Simulation summary

Within r²SCAN, HfZr2C2 (space group R-3m) (constrained to the HfTi2C2 lattice) is found to have a mean NN distance of 2.205 Å and a mean distance d_avg of the 3 nearest atoms from the Zr site of 2.193 Å. LaZnGe (space group P4/nmm) was studied in PET-OMAD-S (machine-learned potential) (remark: without LO-TO splitting), where its highest phonon wavenumber at q = 0 (without LO–TO splitting) equals 193 cm⁻¹. Within PBE0, SrSn3Se4 (space group Pm-3m) (remark: doubtful: it includes the strain energy of another functional's geometry) is found to have a ΔE_mix vs. Fm-3m SnSe and Fm-3m SrSe of 79.72 meV atom⁻¹. Within r2SCAN+D3(BJ), CdZn3Se4 (space group R3m) (+1.2% biaxial strain in the (11-20) plane) is found to have a strain energy of 2.429 meV atom⁻¹ and an average in-plane stress (σxx + σyy)/2 (tensile > 0) of 1.354 GPa. Within MACE-MPA-0 (machine-learned potential), ZnCdAs2O7 (space group Cc) is found to have a V/N of 14 Å³ per atom. In3TePS (space group P3m1) was studied in TM (remark: doubtful), where its N(E) within ~0.2 eV of EF equals 0.289 states/eV per atom. Sc2In2C (space group R-3m) was studied in r²SCAN, where its V/N equals 20 Å³ per atom. CaPb2F6 (space group Immm) was studied in r²SCAN, where its harmonic mean of the directional hole effective masses equals 3.015 mₑ. Within BLYP, LiCaAs (space group P4/nmm) is found to have a V/N of 30 Å³ per atom. MgZr3 (space group Pm-3m) was studied in r²SCAN, where its V/N equals 22 Å³ per atom. InGaAl3P5 (space group R3m) was studied in r²SCAN (remark: without LO-TO splitting), where its highest phonon wavenumber at q = 0 (without LO–TO splitting) equals 470 cm⁻¹. Within PET-OMat-S (machine-learned potential), Li9NTe3 (space group Pm-3m) is found to have a K0 of 32 GPa. Rb2PbSe2O8 (space group R-3m) was studied in r²SCAN, where its density equals 5.196 g/cc, its mean NN distance equals 1.892 Å, its a-axis length equals 5.783 Å, its lattice constant c equals 21.99 Å and its mean distance d_avg of the 10 nearest atoms from the Rb site equals 3.005 Å. 2H-VSe2 was studied in rVV10, where its N(E) within ~0.2 eV of EF equals 0.291 states/eV per atom, its degree of spin polarisation around EF equals -46.16 % and its largest local spin magnetic moment μ_spin equals 0.938 μ_B. Ga3AlBSb5 (space group Imm2) was studied in PET-OMAD-S (machine-learned potential), where its formation energy per atom equals 0.1 eV/atom. Within PBEsol, MgSiO3 (space group Ibam) (+3.38% shear strain between [001] and [010]) is found to have a strain energy of 2.299 meV atom⁻¹ and a τ of 1.555 GPa. Within PBE0-1/3, InAl2NP2 (space group Imm2) is found to have a calculated energy gap of 3.0 eV. Mg3ScGaO6 (space group R3m) was studied in r²SCAN (remark: without LO-TO splitting), where its highest phonon wavenumber at q = 0 (without LO–TO splitting) equals 707 cm⁻¹. TiRuCoGa (space group F-43m) (external pressure of 2 GPa) was studied in r²SCAN, where its N(E) within ~0.2 eV of EF equals 0.112 states/eV per atom. NiAuIn (space group Imma) was studied in PBEsol (remark: without LO-TO splitting), where its highest phonon wavenumber at q = 0 (without LO–TO splitting) equals 254 cm⁻¹. ScAlN2 (space group P3m1) (external pressure of 2.5 GPa) was studied in PBE0, where its calculated energy gap equals 5.2 eV. Rb2ZnGeSe4 (space group I-42m) (-3% isotropic strain within the (100) plane) was studied in BEEF-vdW, where its calculated lowest direct bandgap equals 1.977 eV. ZrZnAlIn (space group Pmmm) was studied in r2SCAN+SOC, where its N(E) within ~0.4 eV of EF equals 0.251 states/eV per atom. Within r²SCAN, SrY2F8 (space group C2/m) (-1.5% uniaxial deformation along [001]) is found to have a calculated lowest direct bandgap of 7.970 eV.